First-principles data

compound & case & theory & remark & shortest bond length Ta-Ta [Å] & longest bond length Ta-Ta [Å] & bond length Ta-C (to the adsorbate) [Å] & bond length Ta-O (to the adsorbate) [Å] \\
\hline
bare (110)-oriented tantalum surface & surface Ta atom (bonded to 10 Ta, and to C and O of the adsorbate; 0.1 Å above the adsorbate-free surface's top heavy atom; one of 3 alike) beside reacted CO2 (split into CO (on Ta) and O (on Ta)), adsorbate coverage of 0.81 per nm² & r2SCAN+rVV10 & other products may be lower & 2.82 & 3.39 & 2.21 & 2.30 \\